DFT results

[r2SCAN] ordered Zn₀.₂₅Cd₀.₇₅Te₀.₅Se₀.₅ [Fmm2, orthorhombic]: formation energy = -0.7 eV/atom
[PBE+D3] InGaZnO₄ [R3m, rhombohedral], neutral oxygen-site vacancy (next to 3 Ga), 28-atom cell, μi = μi(pure element) (remark: doubtful: it includes the strain energy of another functional's geometry): E_form = 4.0 eV